Computed values

germanium-antimony-sulfur glass (32 at.% Ge, 30 at.% Sb and 38 at.% S) was studied in r2SCAN with HSE06's shift (remark: a learned potential made the glass; this method failed a lab check: Tauc gap, between like materials), where its computed Tauc gap equals 0.649 eV.
Within r2SCAN with HSE06's shift, Al30.1Li10.5Si3.1O56.4 glass (remark: a learned potential made the glass) is found to have a computed Tauc gap of 5.71 eV and a refractive index at 633 nm of 1.621.
amorphous Ge32P14Si10Te44 was studied in r2SCAN with HSE06's shift (remark: a learned potential made the glass; this method failed a lab check: Tauc gap, between like materials), where its computed Tauc gap equals 0.589 eV.
amorphous Hf66Y34 oxynitride with 30% N was studied in r2SCAN with HSE06's shift (remark: a learned potential made the glass), where its computed Tauc gap equals 3.72 eV and its refractive index at 633 nm equals 2.271.
amorphous Hf90Zr10 oxide was studied in r2SCAN with HSE06's shift (remark: a learned potential made the glass), where its computed Tauc gap equals 5.28 eV and its refractive index at 633 nm equals 2.115.
germanium-arsenic-selenium glass (21 at.% Ge, 42 at.% As and 37 at.% Se) was studied in r2SCAN with HSE06's shift (remark: a learned potential made the glass; this method failed a lab check: Tauc gap, between like materials), where its computed Tauc gap equals 1.13 eV.
Y-doped ZrO2 glass (23 cation % Y) was studied in r2SCAN with HSE06's shift (remark: a learned potential made the glass), where its computed Tauc gap equals 5.21 eV and its refractive index at 633 nm equals 2.118.
Within r2SCAN with HSE06's shift, amorphous Ge27As5Te68 (remark: a learned potential made the glass; this method failed a lab check: Tauc gap, between like materials) is found to have a computed Tauc gap of 0.571 eV.
Within r2SCAN with HSE06's shift, amorphous Al82Y18 oxide (remark: a learned potential made the glass) is found to have a computed Tauc gap of 5.72 eV and a refractive index at 633 nm of 1.735.
Hf14.3Zr14.3Ba7.1O64.3 glass was studied in r2SCAN with HSE06's shift (remark: a learned potential made the glass), where its computed Tauc gap equals 5.33 eV and its refractive index at 633 nm equals 2.033.
Within r2SCAN with HSE06's shift, germanium-antimony-sulfur glass (44 at.% Ge, 20 at.% Sb and 36 at.% S) (remark: a learned potential made the glass; this method failed a lab check: Tauc gap, between like materials) is found to have a computed Tauc gap of 0.464 eV.
antimony-tellurium-sulfur glass (40 at.% Sb, 15 at.% Te and 45 at.% S) was studied in r2SCAN with HSE06's shift (remark: a learned potential made the glass; this method failed a lab check: Tauc gap, between like materials), where its computed Tauc gap equals 1.23 eV.
Si22.7Y12.8O64.5 glass was studied in r2SCAN with HSE06's shift (remark: a learned potential made the glass), where its computed Tauc gap equals 6.47 eV and its refractive index at 633 nm equals 1.670.
La26.5Mg7.2Hf4.4Zr2O59.8 glass was studied in r2SCAN with HSE06's shift (remark: a learned potential made the glass), where its computed Tauc gap equals 5.13 eV and its refractive index at 633 nm equals 2.056.
Within r2SCAN with HSE06's shift, Al34.2B8.5O43.5N13.7 glass (remark: a learned potential made the glass) is found to have a computed Tauc gap of 5.15 eV and a refractive index at 633 nm of 1.728.
germanium-antimony-tellurium-sulfur glass (43 at.% Ge, 6 at.% Sb, 23 at.% Te and 28 at.% S) was studied in r2SCAN with HSE06's shift (remark: a learned potential made the glass; this method failed a lab check: Tauc gap, between like materials), where its computed Tauc gap equals 0.672 eV.
Ta19.4Si7.4La4O69.2 glass was studied in r2SCAN with HSE06's shift (remark: a learned potential made the glass), where its computed Tauc gap equals 4.87 eV and its refractive index at 633 nm equals 1.964.
As3S7 glass was studied in r2SCAN with HSE06's shift (remark: a learned potential made the glass; this method failed a lab check: Tauc gap, between like materials), where its computed Tauc gap equals 2.21 eV.
Within r2SCAN with HSE06's shift, Al23.9Si13.4O62.7 glass (remark: a learned potential made the glass) is found to have a computed Tauc gap of 6.11 eV and a refractive index at 633 nm of 1.609.
germanium-tellurium-selenium glass (34 at.% Ge, 20 at.% Te and 46 at.% Se) was studied in r2SCAN with HSE06's shift (remark: a learned potential made the glass; this method failed a lab check: Tauc gap, between like materials), where its computed Tauc gap equals 1.10 eV.
Al14.9Hf9.9Sr7.3Si6.1O61.8 glass was studied in r2SCAN with HSE06's shift (remark: a learned potential made the glass), where its computed Tauc gap equals 6.11 eV and its refractive index at 633 nm equals 1.776.
Within r2SCAN with HSE06's shift, (Hf0.51Ti0.27Zr0.22)O2 glass (remark: a learned potential made the glass) is found to have a computed Tauc gap of 4.30 eV and a refractive index at 633 nm of 2.192.
Within r2SCAN with HSE06's shift, germanium-arsenic-antimony-tellurium glass (8 at.% Ge, 39 at.% As, 16 at.% Sb and 37 at.% Te) (remark: a learned potential made the glass; this method failed a lab check: Tauc gap, between like materials) is found to have a computed Tauc gap of 0.549 eV.
Hf14.3Nb9.2Zr8.3O68.2 glass was studied in r2SCAN with HSE06's shift (remark: a learned potential made the glass), where its computed Tauc gap equals 4.31 eV and its refractive index at 633 nm equals 2.187.
Within r2SCAN with HSE06's shift, Ba18.2Ta18.2O63.6 glass (remark: a learned potential made the glass) is found to have a computed Tauc gap of 5.27 eV and a refractive index at 633 nm of 1.888.
amorphous Zr67Hf24La9 oxynitride with 23% N was studied in r2SCAN with HSE06's shift (remark: a learned potential made the glass), where its computed Tauc gap equals 3.63 eV and its refractive index at 633 nm equals 2.333.
Within r2SCAN with HSE06's shift, amorphous Hf50Si30Ta20 oxide (remark: a learned potential made the glass) is found to have a computed Tauc gap of 5.10 eV and a refractive index at 633 nm of 1.916.
Within r2SCAN with HSE06's shift, Bi18.6Ti17.9O63.6 glass (remark: a learned potential made the glass) is found to have a computed Tauc gap of 3.76 eV and a refractive index at 633 nm of 2.400.
Hf24.2Mg16.1O50.1N9.6 glass was studied in r2SCAN with HSE06's shift (remark: a learned potential made the glass), where its computed Tauc gap equals 4.38 eV and its refractive index at 633 nm equals 2.069.
Within r2SCAN with HSE06's shift, Si26.2Ca5.7Al3.9O64.1 glass (remark: a learned potential made the glass) is found to have a computed Tauc gap of 6.93 eV and a refractive index at 633 nm of 1.514.
germanium-selenium-sulfur glass (19 at.% Ge, 72 at.% Se and 9 at.% S) was studied in r2SCAN with HSE06's shift (remark: a learned potential made the glass; this method failed a lab check: Tauc gap, between like materials), where its computed Tauc gap equals 1.83 eV.
Within r2SCAN with HSE06's shift, Ge17.5Ti7.3Si6.3Nb2O67 glass (remark: a learned potential made the glass) is found to have a computed Tauc gap of 4.91 eV and a refractive index at 633 nm of 1.743.